Computed values

Q: What does r²SCAN give for tetragonal CaIrSn [No. 129]?
A: The mean density of states in a window of roughly ±0.2 eV centred on E_F is 0.460 states/eV per atom.

Task: estimate the GGA-PBEsol result for tetragonal Y3Au2Ga [No. 123].
Answer: mean density of states in a window of roughly ±0.2 eV centred on E_F 0.584 states/eV per atom

Task: estimate the LDA result for orthorhombic Ga5As2Sb3 [No. 44] (cell parameters taken from In5As2Sb3).
Answer: mean density of states in a window of roughly ±0.2 eV centred on E_F 0.068 states/eV per atom

Task: estimate the HSE result for rhombohedral LaZrN2 [No. 166] (cell parameters taken from YZrN2).
Answer: mean density of states in a window of roughly ±0.2 eV centred on E_F 0.194 states/eV per atom and Fermi velocity averaged over the Fermi surface 9.498 10⁵ m/s

Q: What does optB88-vdW give for B2 RhAl [Pm-3m]?
A: The mean density of states in a window of roughly ±0.2 eV centred on E_F is 0.336 states/eV per atom and the Fermi velocity averaged over the Fermi surface is 4.602 10⁵ m/s.

Q: What does GGA-PBEsol give for orthorhombic W3TiC4 [No. 35]?
A: The mean density of states in a window of roughly ±0.2 eV centred on E_F is 0.614 states/eV per atom.

Task: estimate the GGA-PBEsol result for orthorhombic Pd3Cu5 [No. 65] (uniaxial [001] strain of +1.6%).
Answer: mean density of states in a window of roughly ±0.2 eV centred on E_F 0.450 states/eV per atom, strain energy 0.745 meV atom⁻¹ and uniaxial stress (+ tensile, − compressive) 1.335 GPa

Q: What does HSE12s+SOC give for cubic CaLaIr2 [No. 225]?
A: The mean density of states in a window of roughly ±0.2 eV centred on E_F is 0.435 states/eV per atom and the Fermi velocity averaged over the Fermi surface is 7.767 10⁵ m/s.

Q: What does rVV10 give for rhombohedral W2CSe2 [No. 166]?
A: The mean density of states in a window of roughly ±0.2 eV centred on E_F is 0.401 states/eV per atom, the elastic stiffness c11 is 125.0 GPa, the elastic stiffness c12 is 126.8 GPa, the elastic stiffness c13 is 27.31 GPa, the elastic stiffness c33 is 62.20 GPa and the elastic stiffness c44 is 8.28 GPa.

Q: What does r²SCAN give for trigonal Ti3TaZn2 [No. 164] (cell parameters taken from Ti3TaSn2)?
A: The mean density of states in a window of roughly ±0.2 eV centred on E_F is 1.345 states/eV per atom, the intraband plasma frequency ω_p (isotropic average) is 2.602 eV, the ħω_p,ab is 2.481 eV, the Drude plasma energy ħω_p along the c axis is 2.827 eV, the direction-averaged ρλ is 14.51 10⁻¹⁶ Ω m² and the in-plane ρλ product is 15.56 10⁻¹⁶ Ω m².

Task: estimate the AM05 result for cubic CrMn2Pd [No. 225].
Answer: mean density of states in a window of roughly ±0.2 eV centred on E_F 2.722 states/eV per atom, Fermi velocity averaged over the Fermi surface 1.341 10⁵ m/s, electron spin polarization in an energy window around E_F -0.21 % and largest single-site spin moment (m_max) 3.605 Bohr magnetons

Q: What does HSE12s give for tetragonal SrMgTaPt2 [No. 119]?
A: The mean density of states in a window of roughly ±0.2 eV centred on E_F is 0.846 states/eV per atom.